r2SCAN meta-GGA gives Co$_{5}$Al (#65) a mean atomic volume of 11.3 A^3/atom.

r2SCAN meta-GGA gives Sc$_{3}$InO (#74) a mean atomic volume of 17.9 A^3/atom.

r2SCAN meta-GGA predicts that Rb3LiCa2F9 (P-3m1) has a mean atomic volume of 16.2 A^3/atom.

r2SCAN meta-GGA predicts that Ce$_{2}$HfTaN$_{5}$ (#36) has a mean atomic volume of 13.8 A^3/atom.